DFT results

When HfB2 (space group P6/mmm) (AlB2-type structure, in shear on (10-10) along [-12-10], other stresses relaxed) is calculated with r2SCAN meta-GGA, the B–B distance for the most elongated B–B neighbor pair under 17.5% shear strain is 2.063 Å, the B–B distance for the most elongated B–B neighbor pair under 19.9% shear strain is 2.157 Å, the B–B distance for the most elongated B–B neighbor pair under 21% shear strain is 2.205 Å, the B–B distance for the most elongated B–B neighbor pair under 21.9% shear strain is 2.250 Å, the B–B distance for the most elongated B–B neighbor pair under 22.8% shear strain is 2.307 Å and the B–B distance for the most elongated B–B neighbor pair under 24.5% shear strain is 2.438 Å.